Al(CH$_{3}$)$_{3}$* → Al(CH$_{3}$)$_{2}$* + CH$_{3}$* on Ru(0001) precovered with 11.8 F atoms/nm², cell cross-section 1.02 nm^2 | optB88-vdW//rev-vdW-DF2 (remark: the same calculation in rev-vdW-DF2 missed its lab check on clean surfaces' barriers; any barrier to entering the layer is left out; no saddle, as the path falls straight to the products; the top lies below the separated reactants or products) | maximum energy along the proposed reaction path, relative to the gas-phase reactant -1.97 eV
SiH$_{2}$I$_{2}$* → SiH$_{2}$I* + I* on Si-terminated C54-TiSi$_{2}$(111) with preadsorbed CH$_{3}$CH(CH$_{3}$)O at 4.4 nm⁻², cell cross-section 1.36 nm^2 | optB88-vdW//rev-vdW-DF2 (remark: the same calculation in rev-vdW-DF2 missed its lab check on clean surfaces' barriers; the layer has a lower arrangement that the search missed; the surface itself rearranges; counts from the reactant's rearranged layer; the top may be too high, as its layer is in a higher form than the reactant's; the search may have missed a lower arrangement of the layer; getting through the layer probably has a higher barrier; no saddle, and the path may rise further) | maximum energy along the proposed reaction path, relative to the gas-phase reactant 0.69 eV